Simulation summary

- isolated neutral Te–Au diatomic system, putative electronic ground state: scalar-relativistic r2SCAN energy difference ΔE between the second-lowest and lowest electronic configurations found at a separation of 1.3 Å 0.76 eV
- amorphous In-Ga-Zn oxide (In:Ga:Zn = 1:2:1), O atom (bonded to 2 Ga and 1 Zn; 2.83 Å from the defect) at an O vacancy (charge +2; the missing O was bonded to 3 Ga; nearest metals Ga at 2.0 Å, Ga at 2.1 Å, Ga at 2.2 Å, Zn at 2.7 Å and Zn at 3.1 Å): HSE06 on r2SCAN geometries (remark: such values missed their lab check; a learned potential made the glass) oxygen-17 quadrupolar coupling C_Q 4.44 MHz
- RP Sr3Ti2O7, stress-free I4/mmm structure, axes of the undistorted Ruddlesden-Popper cell, a ≤ b: DFT-PBEsol (remark: the same calculation in r2SCAN+rVV10 missed its lab check) soft-mode frequency (E ∥ a) 87 cm⁻¹, soft-mode frequency along the b axis 87 cm⁻¹, wavenumber of the soft transverse optical phonon polarised along c 190 cm⁻¹, soft-mode dielectric strength normalised to the sum over all polar phonons (E ∥ a) 0.30, relative contribution of the soft mode to the lattice dielectric constant along b 0.30, soft-mode dielectric strength normalised to the sum over all polar phonons (E ∥ c) 0.34
- the gas-phase dissociation OsS3 → OsS2 + S: PBE0-D3(BJ)//ωB97X-D3(BJ) (remark: not checked against measurements) bond dissociation energy (BDE) at 0 K 4.85 eV